PBEsol gives Ti6MnCo in Pmmm a DOS within ~0.4 eV of EF of 1.242 states/eV per atom and a configurational energy (I4/mmm ordering taken as zero) of -5.756 meV per atom.
MS-PBEl gives HfMo₂O₈Ta in C2/m a DOS within ~0.4 eV of EF of 0.225 states/eV per atom, a degree of spin polarisation around EF of 99.51 % and a largest on-site spin moment of 2.118 μB.
LDA gives CoIr₂W in I4/mmm (parallel magnetic moments) a DOS within ~0.4 eV of EF of 0.905 states/eV per atom, a degree of spin polarisation around EF of -14.72 % and a largest on-site spin moment of 1.102 μB.
BEEF-vdW predicts that FeIr₄ in C2/m (8 GPa) has a DOS within ~0.4 eV of EF of 0.984 states/eV per atom and a largest on-site spin moment of 2.258 μB.
rev-vdW-DF2 predicts that Pt₃Se₇TeZr in P3m1 (0.5 GPa) has a DOS within ~0.4 eV of EF of 0.317 states/eV per atom.
PBEsol gives RaIrPtO6 in P-31c a DOS within ~0.4 eV of EF of 0.634 states/eV per atom, a degree of spin polarisation around EF of 7.16 %, a largest on-site spin moment of 0.475 μB and a configurational energy (P312 ordering taken as zero) of -0.199 meV per atom.
HSEsol gives Au₅Cr in Pm a DOS within ~0.4 eV of EF of 0.251 states/eV per atom and a largest on-site spin moment of 4.012 μB.
rVV10 predicts that PtSe₆SnV in Cm (NSP calculation) has a DOS within ~0.4 eV of EF of 0.595 states/eV per atom and an energy relative to the solution obtained from ferromagnetic initial spins of 133.9 meV per V atom.
LDA gives CrPPt₅ in P4/mmm (NSP calculation) a DOS within ~0.4 eV of EF of 1.361 states/eV per atom.
AM05 gives Ag₄Al₃GaTe₈ in Cm (-4.5% strain applied along the [001] axis) a DOS within ~0.4 eV of EF of 0.100 states/eV per atom.
PBEsol+SOC predicts that BPt₄U in P6/mmm ((11-20) biaxial strain, ε∥ = +1.5%, ε⊥ = 0) has a DOS within ~0.4 eV of EF of 1.228 states/eV per atom, a largest on-site spin moment of 1.791 μB and a max. abs. orbital moment on a single atom of 3.153 μB.
optB88-vdW predicts that Ge5C in Fmmm has a DOS within ~0.4 eV of EF of 0.167 states/eV per atom.
r2SCAN+D3(BJ) predicts that Hf₃Se₉TeTi₂ in P3m1 (remark: doubtful: the average over energy may be far from the value at the Fermi level itself, and can even change the other way) has a DOS within ~0.4 eV of EF of 0.206 states/eV per atom.
PBEsol gives MnPdSb₄ in P2/m (↑↓↑↓ spin order) a DOS within ~0.4 eV of EF of 0.496 states/eV per atom and a largest on-site spin moment of 1.519 μB.
rev-vdW-DF2 predicts that IrPt₂Ru₃Sn₃Ti₃ in Imm2 (remark: doubtful: the average over energy may be far from the value at the Fermi level itself, and can even change the other way) has a DOS within ~0.4 eV of EF of 0.388 states/eV per atom.
revTPSS predicts that SnMoO4 in I41md has a DOS within ~0.4 eV of EF of 0.192 states/eV per atom, a degree of spin polarisation around EF of 74.53 % and a largest on-site spin moment of 1.747 μB.